DFT results

crystal, system, theory, remark, shortest bond from adsorbate O to surface W [Å]
NO(ads) on clean W(110), "coverage 0.88 per nm², intact", RPBE, "at best metastable, as a reacted form is lower in r2SCAN+rVV10", 1.98